Simulation summary

Q: What does r2SCAN+rVV10 give for As2PdSr2 (space group No. 12)?
A: The unscreened intraband plasma energy is 2.49 eV, the smallest eigenvalue of the unscreened plasma frequency tensor is 0.95 eV, the lowest bulk plasmon energy is 1.44 eV, the extent of the optically clear region above the plasmon energy is 0.00 eV, the total solar absorptance of an opaque surface is 61 % and the visible light transmission (VLT) through a 10 nm film is 37 %.

Task: estimate the DFT (r2SCAN) result for ZrPd8Al2 (space group C2/m).
Answer: unscreened intraband plasma energy 3.74 eV, smallest eigenvalue of the unscreened plasma frequency tensor 3.35 eV, total solar absorptance of an opaque surface 40 %, visible light transmission (VLT) through a 10 nm film 22 %, spectral width of the hyperbolic regime 0.00 eV and mean imaginary part of the interband dielectric function from 800 to 2500 nm 41

Task: estimate the DFT (r2SCAN) result for In8Pd4Y (space group No. 139).
Answer: unscreened intraband plasma energy 4.53 eV, smallest eigenvalue of the unscreened plasma frequency tensor 4.34 eV, lowest bulk plasmon energy 12.11 eV, quasi-static Q_LSPR (−ε1/ε2) at 633 nm 0.24, total solar absorptance of an opaque surface 37 % and visible light transmission (VLT) through a 10 nm film 20 %

Q: What does DFT (r2SCAN) give for Pd2ScZr (space group No. 123)?
A: The unscreened intraband plasma energy is 5.51 eV, the smallest eigenvalue of the unscreened plasma frequency tensor is 5.33 eV, the lowest bulk plasmon energy is 11.13 eV, the quasi-static Q_LSPR (−ε1/ε2) at 633 nm is 1.1, the total solar absorptance of an opaque surface is 36 % and the visible light transmission (VLT) through a 10 nm film is 53 %.

Task: estimate the DFT (r2SCAN) result for Pd5Sb (space group No. 65).
Answer: unscreened intraband plasma energy 4.58 eV, smallest eigenvalue of the unscreened plasma frequency tensor 4.24 eV, quasi-static Q_LSPR (−ε1/ε2) at 633 nm 0.37, total solar absorptance of an opaque surface 35 %, visible light transmission (VLT) through a 10 nm film 23 % and spectral width of the hyperbolic regime 0.00 eV

Task: estimate the DFT (r2SCAN) result for Zr2TiPt (space group P4/mmm).
Answer: unscreened intraband plasma energy 3.21 eV, smallest eigenvalue of the unscreened plasma frequency tensor 3.13 eV, lowest bulk plasmon energy 15.30 eV, quasi-static Q_LSPR (−ε1/ε2) at 633 nm 0.39, total solar absorptance of an opaque surface 39 % and visible light transmission (VLT) through a 10 nm film 25 %

Task: estimate the DFT (r2SCAN) result for Pd12SiBi3 (space group P4/mmm).
Answer: unscreened intraband plasma energy 3.56 eV, smallest eigenvalue of the unscreened plasma frequency tensor 3.13 eV, lowest bulk plasmon energy 13.63 eV, quasi-static Q_LSPR (−ε1/ε2) at 633 nm 0.15, total solar absorptance of an opaque surface 38 % and visible light transmission (VLT) through a 10 nm film 14 %

Q: What does DFT (r2SCAN) give for NbPdTiZn (space group No. 99)?
A: The unscreened intraband plasma energy is 3.95 eV, the smallest eigenvalue of the unscreened plasma frequency tensor is 3.63 eV, the lowest bulk plasmon energy is 13.96 eV, the quasi-static Q_LSPR (−ε1/ε2) at 633 nm is 0.33, the total solar absorptance of an opaque surface is 37 % and the visible light transmission (VLT) through a 10 nm film is 21 %.

Q: What does DFT (r2SCAN) give for AuGe2IrLa (space group No. 129)?
A: The unscreened intraband plasma energy is 4.71 eV, the smallest eigenvalue of the unscreened plasma frequency tensor is 3.47 eV, the lowest bulk plasmon energy is 15.11 eV, the quasi-static Q_LSPR (−ε1/ε2) at 633 nm is 0.19, the total solar absorptance of an opaque surface is 43 % and the visible light transmission (VLT) through a 10 nm film is 37 %.

Q: What does DFT (r2SCAN) give for Au4LaZn9 (space group No. 140)?
A: The unscreened intraband plasma energy is 4.03 eV, the smallest eigenvalue of the unscreened plasma frequency tensor is 3.97 eV, the lowest bulk plasmon energy is 11.03 eV, the quasi-static Q_LSPR (−ε1/ε2) at 633 nm is 0.48, the total solar absorptance of an opaque surface is 34 % and the visible light transmission (VLT) through a 10 nm film is 22 %.

Task: estimate the DFT (r2SCAN) result for In4IrRhY2 (space group No. 38).
Answer: unscreened intraband plasma energy 4.14 eV, smallest eigenvalue of the unscreened plasma frequency tensor 3.89 eV, lowest bulk plasmon energy 12.80 eV, total solar absorptance of an opaque surface 44 %, visible light transmission (VLT) through a 10 nm film 28 % and spectral width of the hyperbolic regime 0.00 eV

Q: What does DFT (r2SCAN) give for Pd5Au2Zn (space group I4/mmm)?
A: The unscreened intraband plasma energy is 5.45 eV, the smallest eigenvalue of the unscreened plasma frequency tensor is 4.97 eV, the quasi-static Q_LSPR (−ε1/ε2) at 633 nm is 0.67, the total solar absorptance of an opaque surface is 32 %, the visible light transmission (VLT) through a 10 nm film is 30 % and the spectral width of the hyperbolic regime is 0.00 eV.

Q: What does DFT (r2SCAN) give for Al5Ir2Y (space group No. 71)?
A: The unscreened intraband plasma energy is 4.89 eV, the smallest eigenvalue of the unscreened plasma frequency tensor is 4.47 eV, the lowest bulk plasmon energy is 17.34 eV, the quasi-static Q_LSPR (−ε1/ε2) at 633 nm is 0.22, the total solar absorptance of an opaque surface is 38 % and the visible light transmission (VLT) through a 10 nm film is 24 %.

Q: What does DFT (r2SCAN) give for AgIn5Sr2 (space group No. 63)?
A: The unscreened intraband plasma energy is 3.27 eV, the smallest eigenvalue of the unscreened plasma frequency tensor is 2.50 eV, the lowest bulk plasmon energy is 10.56 eV, the quasi-static Q_LSPR (−ε1/ε2) at 633 nm is 0.23, the total solar absorptance of an opaque surface is 37 % and the visible light transmission (VLT) through a 10 nm film is 19 %.

Q: What does DFT (r2SCAN) give for NiPtTa (space group No. 40)?
A: The unscreened intraband plasma energy is 3.90 eV, the smallest eigenvalue of the unscreened plasma frequency tensor is 3.57 eV, the lowest bulk plasmon energy is 15.76 eV, the total solar absorptance of an opaque surface is 50 %, the visible light transmission (VLT) through a 10 nm film is 17 % and the spectral width of the hyperbolic regime is 0.00 eV.

Task: estimate the r2SCAN+rVV10 result for SeSiTe2Y4 (space group No. 10).
Answer: unscreened intraband plasma energy 3.59 eV, smallest eigenvalue of the unscreened plasma frequency tensor 2.88 eV, lowest bulk plasmon energy 16.12 eV, total solar absorptance of an opaque surface 61 %, visible light transmission (VLT) through a 10 nm film 49 % and spectral width of the hyperbolic regime 0.22 eV

Q: What does DFT (r2SCAN) give for ThGe (space group Fm-3m)?
A: The unscreened intraband plasma energy is 1.70 eV, the lowest bulk plasmon energy is 11.40 eV, the total solar absorptance of an opaque surface is 52 %, the visible light transmission (VLT) through a 10 nm film is 33 % and the mean imaginary part of the interband dielectric function from 800 to 2500 nm is 27.

Task: estimate the DFT (r2SCAN) result for La3Ni2Ge7 (space group Cmmm).
Answer: unscreened intraband plasma energy 3.40 eV, smallest eigenvalue of the unscreened plasma frequency tensor 2.27 eV, lowest bulk plasmon energy 14.93 eV, quasi-static Q_LSPR (−ε1/ε2) at 633 nm 0.22, total solar absorptance of an opaque surface 39 % and visible light transmission (VLT) through a 10 nm film 24 %

Task: estimate the DFT (r2SCAN) result for YRuPtGe2 (space group I-4m2).
Answer: unscreened intraband plasma energy 4.15 eV, smallest eigenvalue of the unscreened plasma frequency tensor 3.49 eV, lowest bulk plasmon energy 15.34 eV, quasi-static Q_LSPR (−ε1/ε2) at 633 nm 0.03, total solar absorptance of an opaque surface 47 % and visible light transmission (VLT) through a 10 nm film 32 %

Q: What does DFT (r2SCAN) give for YAgIn6 (space group Cmmm)?
A: The unscreened intraband plasma energy is 5.56 eV, the smallest eigenvalue of the unscreened plasma frequency tensor is 5.07 eV, the lowest bulk plasmon energy is 11.39 eV, the quasi-static Q_LSPR (−ε1/ε2) at 633 nm is 1.1, the total solar absorptance of an opaque surface is 22 % and the visible light transmission (VLT) through a 10 nm film is 16 %.

Task: estimate the DFT (r2SCAN) result for AuCu3 (space group No. 194).
Answer: unscreened intraband plasma energy 7.63 eV, smallest eigenvalue of the unscreened plasma frequency tensor 7.17 eV, quasi-static Q_LSPR (−ε1/ε2) at 633 nm 0.90, total solar absorptance of an opaque surface 23 %, visible light transmission (VLT) through a 10 nm film 32 % and spectral width of the hyperbolic regime 0.00 eV

Task: estimate the DFT (r2SCAN) result for GeNiPr (space group No. 62).
Answer: unscreened intraband plasma energy 2.86 eV, smallest eigenvalue of the unscreened plasma frequency tensor 2.59 eV, lowest bulk plasmon energy 14.84 eV, total solar absorptance of an opaque surface 51 %, visible light transmission (VLT) through a 10 nm film 31 % and spectral width of the hyperbolic regime 0.00 eV

Task: estimate the DFT (r2SCAN) result for Mg3RhSn (space group No. 63).
Answer: unscreened intraband plasma energy 4.47 eV, smallest eigenvalue of the unscreened plasma frequency tensor 3.69 eV, lowest bulk plasmon energy 13.55 eV, total solar absorptance of an opaque surface 41 %, visible light transmission (VLT) through a 10 nm film 22 % and spectral width of the hyperbolic regime 0.00 eV

Task: estimate the DFT (r2SCAN) result for AlHfZr2 (space group No. 123).
Answer: unscreened intraband plasma energy 4.59 eV, smallest eigenvalue of the unscreened plasma frequency tensor 4.15 eV, lowest bulk plasmon energy 16.37 eV, quasi-static Q_LSPR (−ε1/ε2) at 633 nm 0.17, total solar absorptance of an opaque surface 41 % and visible light transmission (VLT) through a 10 nm film 26 %